At the DFT (PBEsol) level, an Al4 Ni1 Si2 Y2(101) slab (I4/mmm, #139) (film thickness 8.0 Å) shows a surface energy of 1.53 J m-2. At the hybrid DFT (HSE06) level, a Ge1 Nb1 Sc1(001) slab (P4/nmm, #129) (film thickness 22.1 Å) (remark: doubtful: it includes the strain energy of another functional's geometry) shows a surface energy of 1.11 J m-2. At the BEEF-vdW level, the (110) surface of Cs4CrTe4 (I-42m) (21.2 Å film) (remark: doubtful: it includes the strain energy of another functional's geometry) shows a surface energy of 0.24 J m-2. According to hybrid DFT (HSE06), a Ca1 La1 Se2(001) slab (I4<sub>1</sub>/amd, #141) (film thickness 11.9 Å) (remark: doubtful: it includes the strain energy of another functional's geometry) has a surface energy of 0.44 J m-2. At the rev-vdW-DF2 level, the (10-10) surface of La2Pd6Sn (P-3m1) (9.9 Å film) shows a surface energy of 1.40 J m-2. According to hybrid DFT (HSE06), a Co1 Ga2 Zr1(010) slab (Cmcm, #63) (film thickness 9.4 Å) (remark: doubtful: it includes the strain energy of another functional's geometry) has a surface energy of 1.88 J m-2. According to DFT (LDA), a Cu1 Ga1 Zr1(11-20) slab (P-6m2, #187) (film thickness 6.2 Å) (remark: doubtful: it includes the strain energy of another functional's geometry) has a surface energy of 2.28 J m-2. At the HSE12 level, the (11-20) surface of La2PtAl (R3m) (13.6 Å film) (remark: doubtful: it includes the strain energy of another functional's geometry) shows a surface energy of 1.09 J m-2. At the DFT (r2SCAN) level, a La2 Pd2 Pt1(100) slab (Immm, #71) (film thickness 12.4 Å) shows a surface energy of 1.20 J m-2. According to DFT (r2SCAN), a F6 Pb2 Sr1(110) slab (Immm, #71) (film thickness 10.1 Å) has a surface energy of 0.33 J m-2. According to BLYP, an As1 Ni2(111) slab (Fm-3m, #225) (film thickness 9.3 Å) (remark: doubtful: it includes the strain energy of another functional's geometry) has a surface energy of 0.62 J m-2. According to PET-OMat-S (machine-learned potential), a C1 Mn2 Sc2 Si2(100) slab (I4/mmm, #139) (film thickness 7.5 Å) has a surface energy of 1.61 J m-2. According to hybrid DFT (HSE06), an Al1 F6 Ir1(10-10) slab (R-3, #148) (film thickness 7.1 Å) has a surface energy of 1.21 J m-2. At the AM05 level, the (001) surface of Ti8C2N (C2/m) (9.0 Å film) (remark: doubtful: it includes the strain energy of another functional's geometry) shows a surface energy of 2.09 J m-2. According to r2SCAN-L, a Cu2 Mg1 Pd3(10-10) slab (P-3m1, #164) (film thickness 14.7 Å) (remark: doubtful: it includes the strain energy of another functional's geometry) has a surface energy of 1.57 J m-2. At the hybrid DFT (HSE06) level, a Ga2 Ni1 Sc1(001) slab (Cmcm, #63) (film thickness 9.6 Å) (remark: doubtful: it includes the strain energy of another functional's geometry) shows a surface energy of 1.88 J m-2. At the hybrid DFT (HSE06) level, a S1 Sc1 Se1(001) slab (C2/m, #12) (film thickness 20.2 Å) shows a surface energy of 0.32 J m-2. According to DFT (r2SCAN), a Fe2 Pt3(100) slab (Fdd2, #43) (film thickness 6.9 Å) has a surface energy of 1.59 J m-2. According to DFT (PBEsol), an Ir1 Ni5(010) slab (Cm, #8) (film thickness 6.4 Å) has a surface energy of 2.75 J m-2. According to hybrid DFT (HSE06), a Cu2 Nb1(100) slab (I4/mmm, #139) (film thickness 5.4 Å) (remark: doubtful: it includes the strain energy of another functional's geometry) has a surface energy of 2.15 J m-2. According to hybrid DFT (HSE06), an Ag1 S2(001) slab (Pa-3, #205) (film thickness 15.3 Å) (remark: doubtful: it includes the strain energy of another functional's geometry) has a surface energy of 0.21 J m-2. According to r2SCAN+SOC, a Sc1 Se2 Y1(11-20) slab (R3m, #160) (film thickness 5.7 Å) (remark: doubtful: it includes the strain energy of another functional's geometry) has a surface energy of 0.99 J m-2. According to Stillinger-Weber (force field), the (11-20) surface of CdHg3Se2Te2 (R3m) (11.2 Å film) has a surface energy of 0.50 J m-2. According to DFT (r2SCAN), an Al1 Au3 Ga2(001) slab (Pmmn, #59) (film thickness 10.5 Å) has a surface energy of 0.70 J m-2. At the r2SCAN+D3(BJ)-ATM+SOC level, an As2 Au4 Ba1(100) slab (C2/m, #12) (film thickness 4.0 Å) (remark: doubtful: it includes the strain energy of another functional's geometry) shows a surface energy of 0.80 J m-2. According to DFT (PBEsol), an Ag1 Ba1 F1 S1(100) slab (P4/nmm, #129) (film thickness 12.6 Å) has a surface energy of 0.64 J m-2. At the r2SCAN+D3(BJ) level, a S2 Se2 V5(001) slab (C2/m, #12) (film thickness 19.3 Å) (remark: doubtful: it includes the strain energy of another functional's geometry) shows a surface energy of 1.08 J m-2. At the hybrid DFT (HSE06) level, an Ir2 Ni1(001) slab (Pnma, #62) (film thickness 15.8 Å) (remark: doubtful: it includes the strain energy of another functional's geometry) shows a surface energy of 2.61 J m-2. At the r2SCAN+D3(BJ) level, a Ca1 Ga1 Rh2 Si1(100) slab (I4mm, #107) (film thickness 8.2 Å) shows a surface energy of 1.99 J m-2. According to mBEEF, an Al1 Cr2 Fe1(110) slab (F-43m, #216) (film thickness 6.0 Å) (remark: doubtful: it includes the strain energy of another functional's geometry) has a surface energy of 2.05 J m-2. According to DFT (PBEsol), an Ag3 Cu1 In3(10-11) slab (P6<sub>3</sub>/mmc, #194) (film thickness 7.6 Å) has a surface energy of 0.84 J m-2. At the DFT (PBEsol) level, an ordered AgCl<sub>0.5</sub>Br<sub>0.5</sub>(010) slab (Fmm2, #42) (film thickness 5.9 Å) shows a surface energy of 0.14 J m-2.